Within LDA on r2SCAN+rVV10 geometries, Ge in place of Zr at the 180° domain wall on (010) in polar orthorhombic (Pca21) ZrO2 (with the tetragonal pattern kept and the polar layers in register, charge 0, defect at (0, 0, 0) of the non-polar parent's cell, one defect per 54 Å² of wall, wall moving with oxygen staying in its cation tetrahedron) (remark: not checked against measurements; the wall slides freely from some places) is found to have an easier-direction activation barrier for a domain-wall step across the defect of 0.082 eV, a barrier to the wall stepping through the defect in the less favourable direction of 0.295 eV, an overall activation energy for the domain wall to cross the defect, easier direction of 0.813 eV and an overall migration barrier of the domain wall past the defect in the harder direction of 0.813 eV.